Simulation summary

Task: estimate the r²SCAN result for an O atom (bonded to 3 Ga; 3.30 Å from the defect) at an O vacancy holding one H (charge -1; as H on metal; the missing O was bonded to 3 In and 1 Ga; nearest metals Ga at 1.8 Å, In at 2.2 Å, In at 2.4 Å, In at 2.7 Å and Ga at 2.8 Å) in amorphous In-Ga oxide (In:Ga = 1:2) (remark: not checked against measurements; a learned potential made the glass; metals trap two of the electrons, and in HSE06 such forms are almost never as stable as charge +1; includes a lasting rearrangement of the glass; without the cell's charged background, about 0.2 eV higher per unit of positive charge; with the core hole its sign may differ).
Answer: O 1s binding energy shift without final-state effects, relative to the O average in the defect-free film 0.57 eV and change in the atom's initial-state O 1s binding energy on introducing the defect -0.25 eV

Task: estimate the r²SCAN result for an O atom (bonded to 1 In and 3 Zn; 2.65 Å from the defect) at an O vacancy with one H 2.9 Å away (charge -1; as H on metal; the missing O was bonded to 4 Zn; the metals nearest to the vacant site are Zn at 1.5 Å, Zn at 1.6 Å, Zn at 1.8 Å, Zn at 2.3 Å and Zn at 3.2 Å) in amorphous oxide of In and Zn in the atomic ratio 1:2 (remark: not checked against measurements; a learned potential made the glass; it may ionize in a larger cell; metals trap two of the electrons, and in HSE06 such forms are almost never as stable as charge +1; without the cell's charged background, about 0.2 eV higher per unit of positive charge; with the core hole its sign may differ).
Answer: O 1s binding energy shift without final-state effects, relative to the O average in the defect-free film -0.24 eV and change in the atom's initial-state O 1s binding energy on introducing the defect -0.12 eV